With r2SCAN+rVV10, we obtain for CsBiO2 in C2/c a shear elastic modulus of 14 GPa and a modulus of elasticity of 35 GPa.

Calculations on MnCrVO6 in P-42_1m with r2SCAN+U yield an atomic volume of 9.6 A^3/atom.